When WSi2 (I4/mmm) is measured, the work function is 4.7 eV (approximate mid-value of reported values). According to RPBE//rev-vdW-DF2, the (101) facet of tetragonal tungsten disilicide (WSi2) [#139] (outer planes as cut: W/Si/Si/W at depths of 0.0/1.0/2.0/3.0 Å, axes: 3.2 × 3.2 × 7.9 Å) (remark: not checked against measurements) has a work function φ of 3.73 eV. At the r²SCAN+rVV10//rev-vdW-DF2 level, a trigonal Ni2Al3(10-10) slab [#164] (outer planes as cut: AlNi/AlNi/Al/AlNi at depths of 0.0/1.2/2.3/3.5 Å, axes: 4.0 × 4.0 × 4.9 Å) (remark: not checked against measurements) shows a work function φ of 4.43 eV.